crystal & space group & case & functional & remark & result \\
\hline
ZrTaSiGe & Pmm2 & - & PET-OMAD-S (machine-learned potential) & - & lowest zone-center optical phonon frequency (negative if imaginary) 54.01 cm⁻¹ \\
PbSi2N4 & I-42d & - & GFN1-xTB (tight binding) & - & lowest zone-center optical phonon frequency (negative if imaginary) 86.55 cm⁻¹ \\
B4N3P & #25 & - & GFN1-xTB (tight binding) & - & lowest zone-center optical phonon frequency (negative if imaginary) -309.7 cm⁻¹ \\
aluminium nitride & - & sheet & GGA-PBEsol & - & lowest zone-center optical phonon frequency (negative if imaginary) 413.3 cm⁻¹ \\
ordered Ga0.125Al0.875P & #6 & - & r²SCAN & - & lowest zone-center optical phonon frequency (negative if imaginary) 100.0 cm⁻¹; mean electronic dielectric constant ε_∞ 7.612; n_∞ (orientational average) 2.759 \\
AlCuAg2 & #123 & at 8 GPa & GGA-PBEsol & - & lowest zone-center optical phonon frequency (negative if imaginary) 110.7 cm⁻¹ \\
Sn2NiAg5 & #59 & - & PET-OMat-S (machine-learned potential) & - & lowest zone-center optical phonon frequency (negative if imaginary) 11.06 cm⁻¹ \\
NiPtCs4H4 & #123 & - & MACE-MPA-0 (machine-learned potential) & - & lowest zone-center optical phonon frequency (negative if imaginary) 19.99 cm⁻¹ \\
SnSSe & - & sheet, on the lattice of WSSe & DFT-LDA & - & lowest zone-center optical phonon frequency (negative if imaginary) 75.42 cm⁻¹ \\
ordered Mg0.25Hg0.25Zn0.5O & #156 & - & MACE-MPA-0 (machine-learned potential) & - & lowest zone-center optical phonon frequency (negative if imaginary) 21.60 cm⁻¹ \\
trigonal GST147 & - & +2.4% biaxial strain in the (0001) plane & rev-vdW-DF2 & - & lowest zone-center optical phonon frequency (negative if imaginary) -34.35 cm⁻¹ \\
alpha-moly disilicide & #139 & - & GGA-PBEsol & - & lowest zone-center optical phonon frequency (negative if imaginary) 278.0 cm⁻¹ \\
ordered W0.5Mo0.5S1.5Te0.5 & #156 & -1.5% biaxial strain in the (0001) plane & PBE+D3(BJ) & - & lowest zone-center optical phonon frequency (negative if imaginary) 35.86 cm⁻¹ \\
Ga4Na & #139 & -0.5% uniaxial strain along [001] & GGA-PBEsol & - & lowest zone-center optical phonon frequency (negative if imaginary) 55.93 cm⁻¹ \\
SrRbI3 & #62 & - & PET-OMAD-S+D3(BJ) (machine-learned potential) & doubtful: it relaxed to a cell whose proportions differ from the given one's by over 8% & lowest zone-center optical phonon frequency (negative if imaginary) 19.55 cm⁻¹ \\
ZrYAg6 & R-3m & - & SevenNet-l3i5 (machine-learned potential) & - & lowest zone-center optical phonon frequency (negative if imaginary) 39.93 cm⁻¹ \\
hcp lutecium & - & - & PET-OMat-S (machine-learned potential) & - & lowest zone-center optical phonon frequency (negative if imaginary) 65.58 cm⁻¹ \\
NiNa2O2 & #71 & +2% uniaxial strain along [100] & DFT-LDA & - & lowest zone-center optical phonon frequency (negative if imaginary) 150.2 cm⁻¹ \\
Cd2C & #225 & - & MACE-MPA-0 (machine-learned potential) & - & lowest zone-center optical phonon frequency (negative if imaginary) 103.2 cm⁻¹ \\
In2Cu & #164 & at 1 GPa & GGA-PBEsol & - & lowest zone-center optical phonon frequency (negative if imaginary) 61.90 cm⁻¹ \\
In4AsN3 & #215 & - & GFN1-xTB (tight binding) & - & lowest zone-center optical phonon frequency (negative if imaginary) 47.55 cm⁻¹ \\
Zn6Se5Te & #146 & - & PET-OMAD-S (machine-learned potential) & - & lowest zone-center optical phonon frequency (negative if imaginary) 48.34 cm⁻¹ \\
Ba3ZnP2Se & P4/mmm & - & MACE-MPA-0 (machine-learned potential) & - & lowest zone-center optical phonon frequency (negative if imaginary) 39.77 cm⁻¹ \\
ordered InP0.625As0.375 & #6 & - & GFN1-xTB (tight binding) & - & lowest zone-center optical phonon frequency (negative if imaginary) 27.39 cm⁻¹ \\
Sc3BBi & #221 & - & GGA-PBE & - & lowest zone-center optical phonon frequency (negative if imaginary) 106.6 cm⁻¹ \\
Ga8Zr & #139 & - & PET-OMAD-S (machine-learned potential) & - & lowest zone-center optical phonon frequency (negative if imaginary) -29.17 cm⁻¹ \\
LaB6 & Pm-3m & - & r²SCAN & - & lowest zone-center optical phonon frequency (negative if imaginary) 191.2 cm⁻¹ \\
ordered Ti0.8Zr0.2N & #71 & - & PET-MAD-S 1.6 (machine-learned potential) & - & lowest zone-center optical phonon frequency (negative if imaginary) 153.5 cm⁻¹ \\
SnCN2 & #166 & - & r²SCAN & - & lowest zone-center optical phonon frequency (negative if imaginary) -77.60 cm⁻¹ \\
ordered W0.5Mo0.5STe & #187 & - & DFT-LDA & - & lowest zone-center optical phonon frequency (negative if imaginary) 34.22 cm⁻¹ \\
ordered Cd0.5Hg0.5Se & #31 & - & MACE-MPA-0+D3(BJ) (machine-learned potential) & - & lowest zone-center optical phonon frequency (negative if imaginary) 12.96 cm⁻¹ \\
tetragonal caesium superoxide & - & +1% biaxial strain in the (001) plane & SevenNet-l3i5 (machine-learned potential) & - & lowest zone-center optical phonon frequency (negative if imaginary) 94.86 cm⁻¹ \\